{"compound": "W3NbSe6Te2", "space_group": "P-6m2, hexagonal", "method": "mBEEF", "remark": "doubtful: the average over energy may be far from the value at the Fermi level itself, and can even change the other way", "density of states within about 0.4 eV of the Fermi level [states/eV per atom]": 0.245}
{"compound": "Sc2Y3SiTe5", "space_group": "C2/m, monoclinic", "system": "+0.8% biaxial strain parallel to (010)", "method": "HSEsol+SOC", "density of states within about 0.4 eV of the Fermi level [states/eV per atom]": 0.261}
{"compound": "SnZn3Cu12", "space_group": "P4/mmm, tetragonal", "method": "r2SCAN", "density of states within about 0.4 eV of the Fermi level [states/eV per atom]": 0.271}
{"compound": "Ga4RhRu5Mn2", "space_group": "Cm, monoclinic", "system": "+2% biaxial strain parallel to (010)", "method": "HSE06", "remark": "not the ground state", "density of states within about 0.4 eV of the Fermi level [states/eV per atom]": 0.355, "spin polarisation near the Fermi level [%]": 31.10, "largest spin moment on one atom [μB]": 3.882}
{"compound": "AlPt2", "space_group": "Pmma, orthorhombic", "method": "WC", "density of states within about 0.4 eV of the Fermi level [states/eV per atom]": 0.250}
{"compound": "WNiSe4", "space_group": "P2/c, monoclinic", "method": "LDA", "density of states within about 0.4 eV of the Fermi level [states/eV per atom]": 0.668}
{"compound": "Ti2MgO4", "space_group": "Cmcm, orthorhombic", "method": "LDA", "density of states within about 0.4 eV of the Fermi level [states/eV per atom]": 0.418}
{"compound": "Y4GeBiSe2", "space_group": "P2/m", "method": "r2SCAN", "density of states within about 0.4 eV of the Fermi level [states/eV per atom]": 0.269}